{"compound": "InGaZnO4 (amorphous, quench rate = 3 K/ps)", "system": "O atom (neighbours Zn at 2.05 Å (which has 4 O), In at 2.13 Å (5 O), In at 2.18 Å (5 O), In at 2.27 Å (4 O); 2.99 Å from the defect) at an O vacancy (charge +1; the missing O was bonded to 3 In; nearest metals In at 2.1 Å, In at 2.2 Å, In at 2.3 Å, Zn at 2.9 Å and Ga at 3.4 Å)", "method": "LAK on r2SCAN geometries", "remark": "a learned potential made the glass; this form is never the stable one in HSE06", "s contribution to the local spin moment in the PAW sphere [electrons]": 0.013, "on-site p spin magnetisation within the PAW radius [electrons]": 0.068}
{"compound": "diamond cubic Si", "space_group": "Fd-3m", "system": "Ge on Si's site next to a vacancy of Si, net spin 1 μB at charge +1 and 0 μB at charge 0", "method": "r²SCAN", "remark": "the spin is unsure; a lower electronic state was found; from an extrapolated curve; such values missed their lab check", "reorganization energy in charge state +1, from the optimized geometry of charge state 0 [eV]": 0.21, "HR factor, q = +1, starting at the q = 0 geometry": 17}
{"compound": "SiOCH model surface of methylated a-SiO2 (2.8 Si-CH3/nm², 1.4 OH/nm²)", "system": "reaction O-H* + Ta(NMe2)5 → O-Ta(NMe2)4* + HNMe2 (Ta(NMe2)5 = pentakis(dimethylamido)tantalum) at a full inhibitor layer of bis(dimethylamino)dimethylsilane (bound by SiMe2(NMe2)2 + H* → SiC4H12N* + C2H7N; 0.7 per nm²), 1.45 nm² cell, gas at 10 Pa", "method": "transition-state theory on HSE06-D3(BJ)//r2SCAN+rVV10", "remark": "not checked against measurements; from a constrained structure, not a true saddle; one patch of a glass that a learned potential made; the slab may have a lower form; with estimated vibrations", "activation energy of the reaction from the adsorbed state, from the local Arrhenius slope at 250 °C [eV]": 1.11, "log10(k/s⁻¹) from the adsorbed state at 250 °C": 3.2, "log10 of the backward rate constant (s⁻¹) at 250 °C": 2.8, "log10 of the fraction of impinging molecules that react at 250 °C": -9.5}
{"compound": "pristine (10-10)-oriented slab of wurtzite-phase ZnO", "system": "O atom (in MoO2; bonded to Mo, and to Zn of the surface; one of 2 alike) of the adsorbed product of the step MoO2Cl* → MoO2* + Cl* (earlier: MoO2Cl2 dissociates at its bond to Cl), coverage 0.75 per nm²", "method": "r2SCAN ΔSCF on r2SCAN+rVV10 geometries", "remark": "its lab check passed, but had no case like this; the product may have lower forms", "O 1s XPS binding energy referred to the vacuum level of the surface before adsorption and calibrated to a single measured peak [eV]": 535.19, "binding energy offset of the oxygen 1s photoemission peak from the substrate's own peak [eV]": -0.28, "initial-state contribution to the O 1s core-level shift relative to the substrate peak [eV]": -0.29, "O 1s XPS shift due to final-state effects, measured from the substrate's own peak [eV]": 0.01}
{"compound": "gaseous WO2(OiPr)2⁺", "system": "doublet, cation of: diisopropoxodioxotungsten", "method": "ωB97X-D3(BJ)", "highest spin population (Hirshfeld) on one monatomic O ligand of the W center": 0.88, "Hirshfeld spin population on each isopropoxo ligand": 0.00}
{"compound": "gaseous Ta(NtBu)", "system": "name: (tert-butylimido)tantalum", "method": "ωB97X-D3(BJ)", "r(Ta-N) [angstrom]": 1.728}
{"compound": "Hf0.5Zr0.5O2:Mg (3.12 cat%) in the monoclinic P21/c phase with compensating V_O on 1.56% of sites", "system": "clamped to the polar phase's (111) plane at -2% biaxial strain, in its own lowest orientation, one quasi-random Zr16Hf15MgO63 cell", "method": "r2SCAN+rVV10", "remark": "the monoclinic phase is strongly distorted", "ECN of Mg": 5.4, "mean bond length at Mg sites [angstrom]": 2.092, "ECN of Hf": 6.4, "mean bond length at Hf sites [angstrom]": 2.110, "ECN of Zr": 6.3, "mean bond length at Zr sites [angstrom]": 2.125}
{"compound": "the reaction Mo((CH3)3CN)2(N(CH3)2)2* → Mo((CH3)3CN)(N(CH3)2)2* + (CH3)3CN* on Mo(110) precovered with 9.1 NH per nm²", "system": "1.75 nm² cell", "method": "RPBE//rev-vdW-DF2", "remark": "the layer rearranges into a higher form than its reference, and a lower one may exist", "transition-state energy referenced to the vapor-phase reactant [eV]": 5.44}
{"compound": "β-Ga2O3(010) slab in vacuum (10 cation layers, bulk space group C2/m)", "system": "indexed on a 12.2 × 3.0 × 5.8 Å cell, with 4 H2O taken up on each face per 69 Å² cell", "method": "r2SCAN+rVV10", "remark": "not checked against measurements", "percent change in the distance between cation planes 1 and 2 with respect to the bulk (counting inward from each surface and averaging the two) [%]": -1.5, "percent change in the distance between cation planes 2 and 3 with respect to the bulk (counting inward from each surface and averaging the two) [%]": 0.3, "percent change in the distance between cation planes 3 and 4 with respect to the bulk (counting inward from each surface and averaging the two) [%]": 0.4, "percent change in the distance between cation planes 4 and 5 with respect to the bulk (counting inward from each surface and averaging the two) [%]": -0.4, "percent change in the distance between cation planes 5 and 6 with respect to the bulk (counting inward from each surface and averaging the two) [%]": 0.4}
{"compound": "zinc blende AlN with Ca on 12.5% of the cation sites and Hf on 12.5% of the cation sites", "system": "stress-free, one quasi-random Al36Ca6Hf6N48 cell", "method": "r2SCAN+rVV10", "unit-cell volume per cation site [Å^3]": 23.40}
{"compound": "wurtzite GaN", "space_group": "P63mc", "system": "interstitial N, charge +2, spin 1/2, about C1 symmetry, nucleus: Ga with 4 N at 1.91 to 1.96 Å, 4.64 Å from the atom with the most spin", "method": "DD-PBE0 on HSE06 geometries", "remark": "the isotropic part lacks core polarization", "A_iso(⁶⁹Ga) [MHz]": 11.1, "⁶⁹Ga anisotropic hyperfine parameter b (A∥ = a + 2b) [MHz]": 1.46}
{"compound": "bare Cu(111) slab", "system": "reaction RuO4 → RuO4* (between the inhibitors) at a full inhibitor layer of butylphosphonic acid (bound by BuPO3H2 → PC4H10O3* + ½ H2; 5.4 per nm²), less one molecule per cell,, 1.48 nm² cell, gas at 10 Pa", "method": "transition-state theory on r2SCAN+rVV10", "remark": "not checked against measurements; from a constrained structure, not a true saddle; the adsorbed precursor is ionized, so this holds only at about one per cell; the inhibitors move aside, over an unknown barrier; the reference layer relaxed to a lower form; the top may be a constrained point on the way into the layer; with estimated vibrations", "log10 of the pre-exponential factor for the reaction from the adsorbed state in s⁻¹ at 250 °C": 12.1, "log10(k/s⁻¹) from the adsorbed state at 250 °C": 7.0}